Simulation summary

1. cubic BaSnO3 (Pm-3m), at 10 GPa: PET-OMAD-S (machine-learned potential) modulus of rigidity (Hill average) 111.1 GPa, modulus of elasticity (Hill average) 279.4 GPa, single-crystal elastic constant C11 357.1 GPa, single-crystal elastic constant C12 109.2 GPa, single-crystal elastic constant C44 103.3 GPa, polycrystalline Poisson's ratio ν (Hill average) 0.257 [lab value: BaSnO3 (Pm-3m) at ambient pressure: Young's modulus = 244 GPa (ceramic, 298 K, 95% dense); BaSnO3 (cubic, Pm-3m) at ambient pressure: shear modulus = 99.9 GPa (ceramic, 298 K, about 95% dense), Poisson's ratio = 0.22 (ceramic)]